DFT results

rev-vdW-DF2 run on SiH3N(CH3)2 adsorbed on Ni/Si-terminated NiSi(111) precovered with 1.3 iPr-amd per nm², 1.54 nm² cell, iPr-amd: N,N'-diisopropylacetamidinate (remark: an adsorbed state may be short-lived) finished: minimum adsorbate–surface N–Si distance = 2.04 Å, d_C–N of the adsorbed species = 1.50 Å, d_N–Si of the adsorbed species = 1.84 Å, maximum Si–H bond distance in the adsorbate = 1.50 Å